Simulation summary

Crystal & Case & Theory & Remark & Result \\
\hline
amorphous HfO2 with 6.7 OH per nm² & reaction O-H* + Y(MeCp)3 → O-Y(MeCp)2* + MeCpH (Y(MeCp)3 = tris(methylcyclopentadienyl)yttrium), 1.19 nm² cell, gas at 10 Pa & transition-state theory on HSE06-D3(BJ)//r2SCAN+rVV10 & r2SCAN+rVV10 missed its lab check on sticking probabilities; a lower path may exist; crowded by its periodic images; one patch of a glass that a learned potential made & Arrhenius parameter E_a for the rate constant from the adsorbed state at 250 °C 0.52 eV; log10 of the first-order rate constant for reaction of the adsorbed species, in s⁻¹, at 250 °C 7.6 \\
bare TiN(100) & reaction Ru(chd)(CO)3 → Ru(chd)(CO)2* + CO* (Ru(chd)(CO)3 = tricarbonyl(1,3-cyclohexadiene)ruthenium) at a full inhibitor layer of trimethoxy(propyl)silane (bound by Si(nPr)(OMe)3 → SiC5H13O2* + CH3O*; 1.7 per nm²), less one molecule per cell,, 1.78 nm² cell, gas at 10 Pa & transition-state theory on rev-vdW-DF2//r2SCAN+rVV10 & not checked against measurements; with estimated vibrations & Arrhenius parameter E_a for the rate constant from the adsorbed state at 250 °C 0.71 eV; log10 of the first-order rate constant for reaction of the adsorbed species, in s⁻¹, at 250 °C 6.3; log10 of the back-reaction rate constant in s⁻¹ at 250 °C 8.5; log10 of the forward turnover frequency in s⁻¹ at 250 °C, neglecting the reverse reaction -3.0 \\
bare Cu(111) surface & reaction HfCl4 → HfCl3* + Cl* at a full inhibitor layer of butanoic acid (bound by nPrCOOH → C4H7O2* + ½ H2; 6.1 per nm²), less one molecule per cell,, 1.48 nm² cell, gas at 10 Pa & transition-state theory on r2SCAN+rVV10 & not checked against measurements; from a constrained structure, not a true saddle; the inhibitors move aside, over an unknown barrier; the top may be a constrained point on the way into the layer; with estimated vibrations & Arrhenius parameter E_a for the rate constant from the adsorbed state at 250 °C 0.56 eV; log10(A / s⁻¹) for the reaction from the adsorbed state at 250 °C 12.1; log10 of the first-order rate constant for reaction of the adsorbed species, in s⁻¹, at 250 °C 6.7; log10 of the back-reaction rate constant in s⁻¹ at 250 °C -9.1; log10 γ (γ = reaction probability per collision) at 250 °C -7.5 \\
bare Ru(101̄0) surface & reaction HfCl4 → HfCl4* (between the inhibitors) at a full inhibitor layer of (dimethylamino)trimethylsilane (bound by SiMe3(NMe2) → SiC5H14N* + ½ H2; 2.2 per nm²), 0.92 nm² cell, gas at 10 Pa & transition-state theory on optB88-vdW//r2SCAN+rVV10 & not checked against measurements; from a constrained structure, not a true saddle; its electronic state is in doubt; r2SCAN+rVV10's magnetism here may be an artefact; the top may be a constrained point on the way into the layer; with estimated vibrations & Arrhenius parameter E_a for the rate constant from the adsorbed state at 250 °C 0.48 eV; log10 of the first-order rate constant for reaction of the adsorbed species, in s⁻¹, at 250 °C 8.8; log10 of the back-reaction rate constant in s⁻¹ at 250 °C -3.2; log10 γ (γ = reaction probability per collision) at 250 °C -0.8 \\